## Ba2Ru2As2N (C2/m)
r2SCAN results
energy of formation: -0.81 eV/atom

## CsGdZnO3 (Cmcm)
r2SCAN results
field gradient Vzz (Cs): 9.11 ×10²¹ V/m²
field gradient's asymmetry (Cs): 0.26
quadrupole coupling size (Cs): 0.755 MHz
highest NQR line (Cs): 0.161 MHz
field gradient Vzz (Gd): 20.0 ×10²¹ V/m²
field gradient's asymmetry (Gd): 0.50

## KNa4CuO2Te (P4/mmm)
r2SCAN results
hole mass (in the ab plane): 3.9 m_e
hole mass (along c): 2.0 m_e

## Mg5Zn3 (I4/mmm)
r2SCAN results
mean Bader basin volume (Mg): 9.1 Å³
mean Bader basin volume (Zn): 34.5 Å³